DFT results

When Ga$_2$PN (#115) is calculated with DFT-r2SCAN (remark: doubtful: it includes the strain energy of another functional's geometry), the energy of mixing from GaP and GaN in the F-43m structure is 247.2 meV/atom.

We ran CHGNet 0.3.0 (machine-learned potential) on Ga4P3N (P-43m) and found that its energy of mixing from GaP and GaN in the F-43m structure is 119.6 meV/atom.

We ran DFT-r2SCAN on Ga4PN3 (P-43m) (remark: doubtful: it includes the strain energy of another functional's geometry) and found that its energy of mixing from GaP and GaN in the F-43m structure is 214.2 meV/atom.